- α-cristobalite SiO2(101) with 4.9 single silanols per nm², etch step (*O)SiF2(CH3) + HF(g) + NH3(g) → *OH + NH3(g) + SiF3(CH3)(g) (HF breaking the last Si-O back bond, with NH3 as the proton's relay), 1.63 nm² cell: HSE06-D3(BJ)//r2SCAN+rVV10 with a CCSD(T) cluster correction (remark: r2SCAN+rVV10 missed its lab check on barriers; a barrierless path may exist; a higher saddle may lie on the way; the saddle covers only a later part of the step) energy of the transition state with respect to the infinitely separated reactants -0.74 eV